Calculations on TlGa2F9 (P321) with r2SCAN meta-GGA yield a distance between the nearest gallium and fluorine atoms of 1.89 Å and a distance between the nearest thallium and fluorine atoms of 2.17 Å. Calculations on Y2FeAu (P4/mmm) with r2SCAN meta-GGA yield a distance between the nearest yttrium and iron atoms of 3.04 Å and a distance between the nearest yttrium and gold atoms of 3.09 Å.